DFT results

ωB97X-D3(BJ) predicts that the reactant complex of the gas-phase protolysis W(NH2)3F3 + NH3 → W(NH2)4F2 + HF (singlet) has a d(W–F) for the bond broken by the reaction of 1.95 Å, a Mayer bond order of the W–F bond broken in the reaction of 0.82, a d(H–N) for the bond broken by the reaction of 1.01 Å, a Mayer bond order of the H–N bond broken in the reaction of 0.96, a d(W–N) for the bond formed by the reaction of 2.32 Å and a Mayer bond order (MBO) of the W–N bond created during the reaction of 0.45.